{"formula": "chalcopyrite magnesium silicon phosphide", "xc": "HSE06+D3", "magnetic moment [μB per atom]": 0.0}
{"formula": "ZrPd2(0 1 3) surface", "sg": "Immm, #71", "xc": "r2SCAN+rVV10", "WF [eV]": 4.2}
{"formula": "K2Zn3SiAs4", "sg": "C222, #21", "xc": "r²SCAN", "largest principal value of the r2SCAN BTE lattice thermal conductivity tensor at room temperature [W/(m K)]": 1.78}
{"formula": "Co3NiSi8", "sg": "Pm-3m, #221", "xc": "r²SCAN", "bulk elastic modulus [GPa]": 195}
{"formula": "ZrTi5N4", "sg": "C2/m, #12", "xc": "PBEsol, Reuss's bound at 300 K", "B_R (300 K, PBEsol) [GPa]": 204.0}
{"formula": "YPdGa", "sg": "Pnma, #62", "xc": "r2SCAN, for the best-conducting or the mean polarisation", "remark": "above a zero of ε1 at 2.45 eV that is too damped to count", "energy ħω_pl of the lowest plasma resonance (highest-conductivity or mean polarisation) [eV]": 13.25}
{"formula": "CuZnGaSe3", "sg": "Cm", "case": "temperature: 600, bands: hse06, carriers: electrons, doping: 19", "xc": "phonons at Γ and the response to a field (r2SCAN+rVV10)", "static dielectric constant used in AMSET": 11.0, "effective polar optical phonon energy [meV]": 30}
{"formula": "KBaCoF6", "sg": "F-43m", "xc": "r2SCAN+U", "ρ_calc [g cm⁻³]": 4.50, "formation energy with respect to competing phases [meV per atom]": -10}
{"formula": "Ti2NbO6", "sg": "P42/mnm", "xc": "r²SCAN", "signed spin polarisation of the current (majority +, minority −) [%]": 99, "smallest principal value of the plasma frequency tensor [eV]": 2.52, "plasma frequency maximized over polarization directions [eV]": 2.81, "ρλ [10⁻¹⁶ Ω m²]": 22.5, "ρ × λ (best axis) [10⁻¹⁶ Ω m²]": 18.4, "worst-axis ρλ product [10⁻¹⁶ Ω m²]": 25.3}
{"formula": "monoclinic strontium metaniobate", "xc": "Boltzmann equation in r2SCAN", "off-diagonal share of the lattice thermal conductivity at room temperature from r2SCAN Boltzmann transport [%]": 14.54, "max-to-min anisotropy ratio of the phonon thermal conductivity at room temperature from r²SCAN BTE calculations": 1.37, "lowest directional κ_L at room temperature (r2SCAN) [W/(m K)]": 3.65, "average phonon broadening relative to mode frequency at room temperature from the BTE with the r2SCAN functional [%]": 2.22, "mean κ_lat at room temperature obtained by solving the phonon Boltzmann equation with r2SCAN force constants [W/(m K)]": 4.09}
{"formula": "Y2Ni2Se", "sg": "R-3m, #166", "xc": "r²SCAN", "remark": "the magnetic order is undecided", "magnetic moment [μB per atom]": 0.0}
{"formula": "La5AlTe4", "sg": "I4/m, #87", "xc": "r²SCAN", "phonon-limited resistivity at room temperature along the most conductive direction (r2SCAN) [μΩ cm]": 32.94}
{"formula": "monoclinic lithium stannate", "sg": "C2/c, #15", "xc": "r2SCANh", "cell volume per atom [Å³ per atom]": 10}
{"formula": "ZrNi3Zn9", "sg": "C2/m", "xc": "r²SCAN", "E_form [eV atom⁻¹]": -0.3}
{"formula": "Fe6CoSi", "sg": "P4/mmm, #123", "xc": "r²SCAN", "principal plasma energy ratio ħω_p,mid/ħω_p,max": 0.89, "fraction of incident solar radiation absorbed by a flat surface [%]": 37, "visible light transmittance of a film 10 nm thick [%]": 21, "plasmonic FOM (−Re ε/Im ε) at 633 nm": 0.08, "R(633 nm) [%]": 56, "ΔR between polarizations at 633 nm [points]": 4}
{"formula": "KSmO2", "sg": "R-3m, #166", "xc": "r²SCAN", "cell volume per atom [Å³ per atom]": 17}
{"formula": "KTiTaO5", "sg": "Pnma", "xc": "r2SCANh, of the electrons alone, at long wavelengths", "double refraction": 0.236, "real part of the refractive index": 1.940}
{"formula": "Ti3Ni2In", "sg": "P4/mmm, #123", "xc": "Meep, on r2SCAN", "wire grid polarizer contrast ratio at 365 nm [dB]": 35.4, "wire grid polarizer transmission (365 nm) [%]": 65}
{"formula": "Cd3MnTe4", "sg": "I-42m, #121", "case": "temperature: 300", "xc": "Boltzmann equation in r2SCAN", "average phonon broadening relative to mode frequency at room temperature from the BTE with the r2SCAN functional [%]": 1.96, "off-diagonal share of the lattice thermal conductivity at room temperature from r2SCAN Boltzmann transport [%]": 1.82}
{"formula": "cesium telluride", "sg": "Pnma, #62", "xc": "HSEsol", "calculated min. direct gap [eV]": 2.56, "calculated fundamental gap including spin–orbit effects [eV]": 2.40, "ρ_calc [g cm⁻³]": 4.30, "formation energy with respect to competing phases [meV per atom]": 8, "experiment": "band gap 3.3 eV, band gap 3.2 eV (p-type), density 4.3 g/cm³ (pycnometric)"}
{"formula": "Sr2HfO4", "sg": "P42/ncm, #138", "xc": "r²SCAN", "shear modulus of elasticity [GPa]": 64, "elastic modulus (E) [GPa]": 165}
{"formula": "CdCN2", "sg": "R-3m", "xc": "Boltzmann equation in r2SCAN", "off-diagonal share of the lattice thermal conductivity at room temperature from r2SCAN Boltzmann transport [%]": 8.13, "max-to-min anisotropy ratio of the phonon thermal conductivity at room temperature from r²SCAN BTE calculations": 1.66, "minimum principal component of κ_ph(300 K) from the BTE at the r²SCAN level [W/(m K)]": 5.22, "average phonon broadening relative to mode frequency at room temperature from the BTE with the r2SCAN functional [%]": 4.52, "r²SCAN-calculated mean κ_ph at room temperature [W/(m K)]": 6.37}
{"formula": "BiCuTe2", "sg": "Pnma, #62", "xc": "r2SCAN+rVV10", "shear modulus of elasticity [GPa]": 19, "elastic modulus (E) [GPa]": 49}
{"formula": "CuAsTe", "sg": "Pnma, #62", "xc": "r²SCAN", "Fermi velocity (RMS average) [10⁵ m/s]": 4.04, "plasma frequency for light polarized along a [eV]": 1.71, "intraband plasma frequency for b-axis polarisation [eV]": 1.85, "intraband plasma frequency for c-axis polarisation [eV]": 1.75}
{"formula": "ZnGa2GeN4(1 0 0) surface", "sg": "Pmn21, #31", "xc": "r²SCAN", "surface energy per unit area [J/m²]": 1.9}
{"formula": "Ca3PdSi3", "sg": "Cmcm", "xc": "r2SCAN with the coupling to phonons", "electronic heat capacity coefficient calculated with r2SCAN, after any correction for spin-orbit interaction [mJ/(mol K²)]": 6.98}
{"formula": "TaGa3", "sg": "I4/mmm, #139", "xc": "r2SCAN, from the Fermi surface", "⟨ω_p⟩ [eV]": 2.38}
{"formula": "MoOF3", "sg": "Cmcm", "xc": "r²SCAN", "cell volume per atom [Å³ per atom]": 13}
{"formula": "Nb2InC MAX phase", "sg": "P63/mmc", "xc": "PBEsol", "bulk resistivity at room temperature [μΩ cm]": 20}
{"formula": "Pa3Ru7P4", "sg": "C2/m", "xc": "r²SCAN", "shear modulus of elasticity [GPa]": 91, "elastic modulus (E) [GPa]": 241}
{"formula": "CaLaC", "sg": "R3m", "case": "spin-orbit: if heavy", "xc": "r²SCAN", "phonon-limited resistivity at room temperature along the most conductive direction (r2SCAN, with any spin-orbit correction) [μΩ cm]": 16.90, "ρ_max/ρ_min over directions (r2SCAN, SOC-corrected where applicable)": 15.55, "resistivity due to phonon scattering at 77 K, calculated with Ziman's formula [μΩ cm]": 2.88, "temperature coefficient of the phonon-limited resistivity at room temperature (r2SCAN, with any spin-orbit correction) [% per K]": 0.403, "Drude relaxation time at room temperature (r2SCAN, with any spin-orbit correction) [fs]": 34.9, "r2SCAN plasma energy including any spin-orbit correction [eV]": 2.39}
{"formula": "lithium aluminum telluride", "sg": "I-42d, #122", "xc": "HSE06", "maximum directional lattice thermal conductivity κ_lat at room temperature (BTE with HSE06 force constants) [W/(m K)]": 8.84}